{"compound": "PbTi2O6", "space_group": "C2/m", "method": "HSE06", "computed direct band gap [eV]": 2.70, "ρ [g/cm³]": 6.18, "ΔE vs. competing phases [meV atom⁻¹]": 33}
{"compound": "ZrMn4Si2", "space_group": "P42/mnm", "system": "(310) surface", "method": "r2SCAN", "WF [eV]": 4.31}
{"compound": "Cu₉In₁₁Se₂₀", "space_group": "I4̄", "system": "(211) slab", "method": "r2SCAN+rVV10", "surface energy [J/m^2]": 0.49}
{"compound": "BaNb₇O₉", "space_group": "P4/mmm", "method": "r2SCAN", "logarithmic moment ω_log of the Eliashberg spectral function at the r2SCAN level [meV]": 27.8, "twice the first moment of the Eliashberg function α²F(ω) in r2SCAN [meV²]": 351}